Simulation summary

Formula  Case  Functional  Remark  Result
amorphous In-Ga-Zn oxide (In:Ga:Zn = 1:4:1)  Ga atom (bonded to 4 O; 3.44 Å from the defect) at an O vacancy with one H 2.0 Å away (charge -1; as H on metal; the missing O was bonded to 1 In and 2 Ga; the metals nearest to the vacant site are Ga at 1.5 Å, In at 1.6 Å, Ga at 2.3 Å, Ga at 3.3 Å and Zn at 3.6 Å)  r2SCAN  such values missed their lab check; a learned potential made the glass; metals trap two of the electrons, and in HSE06 such forms are almost never as stable as charge +1; the sign means little, as η is near 1  ⁷¹Ga quadrupolar coupling constant C_Q 4.4 MHz; quadrupolar asymmetry 0.95
amorphous In-Ga-O with In:Ga = 1:5  Ga atom (bonded to 3 O and 1 H; to 4 O without the defect; 1.52 Å from the defect) at an O vacancy holding one H (charge +1; as H on metal; the missing O was bonded to 3 Ga; nearest metals Ga at 1.5 Å, Ga at 1.9 Å, Ga at 3.4 Å, Ga at 3.6 Å and Ga at 3.6 Å)  LAK on r2SCAN geometries  such values missed their lab check; a learned potential made the glass; includes a lasting rearrangement of the glass  ⁷¹Ga quadrupolar coupling constant C_Q -32.6 MHz
amorphous Ga-Zn-O with Ga:Zn = 5:1  Ga atom (bonded to 5 O at 1.86 to 2.15 Å), defect-free, quenched sample 3  LAK on r2SCAN geometries  such values missed their lab check; a learned potential made the glass  ⁷¹Ga quadrupolar coupling constant C_Q -14.2 MHz
amorphous In-Ga-O with In:Ga = 1:2  Ga atom (bonded to 5 O at 1.87 to 2.09 Å), defect-free, quenched sample 4  LAK on r2SCAN geometries  such values missed their lab check; a learned potential made the glass  ⁷¹Ga quadrupolar coupling constant C_Q 10.0 MHz
amorphous Ga2O3  Ga atom (bonded to 5 O; to 4 O without the defect; 3.44 Å from the defect) at interstitial H (charge -1; as H on metal; nearest metals Ga at 1.5 Å, Ga at 2.5 Å, Ga at 2.8 Å, Ga at 3.0 Å and Ga at 3.2 Å)  LAK on r2SCAN geometries  such values missed their lab check; a learned potential made the glass; usually not the lowest form at this charge; includes a lasting rearrangement of the glass  ⁷¹Ga quadrupolar coupling constant C_Q 17.5 MHz
amorphous Ga-Zn-O with Ga:Zn = 1:1  Ga atom (bonded to 4 O; 3.66 Å from the defect) at interstitial H (charge -1; as a hydroxyl; nearest metals Ga at 2.5 Å, Zn at 2.6 Å, Zn at 2.7 Å, Ga at 2.7 Å and Ga at 3.6 Å)  LAK on r2SCAN geometries  such values missed their lab check; a learned potential made the glass; metals trap two of the electrons; includes a lasting rearrangement of the glass  ⁷¹Ga quadrupolar coupling constant C_Q 26.3 MHz
amorphous Ga-Zn oxide (Ga:Zn = 1:2)  Ga atom (bonded to 4 O; 3.84 Å from the defect) at an O vacancy (charge +2; the missing O was bonded to 1 Ga and 3 Zn; nearest metals Zn at 2.3 Å, Zn at 2.8 Å, Zn at 3.3 Å, Zn at 3.3 Å and Zn at 3.6 Å)  r2SCAN  such values missed their lab check; a learned potential made the glass; includes a lasting rearrangement of the glass  ⁷¹Ga quadrupolar coupling constant C_Q 12.5 MHz; quadrupolar asymmetry 0.85
a-InGaZnO (In:Ga:Zn = 2:3:1)  Ga atom (bonded to 4 O; 2.56 Å from the defect) at an O vacancy holding two H (charge 0; as two H on metals; the missing O was bonded to 2 In and 2 Ga; nearest metals Ga at 2.2 Å, In at 2.3 Å, In at 2.4 Å, Ga at 2.5 Å and In at 3.4 Å)  r2SCAN  such values missed their lab check; a learned potential made the glass  ⁷¹Ga quadrupolar coupling constant C_Q -34.6 MHz; quadrupolar asymmetry 0.18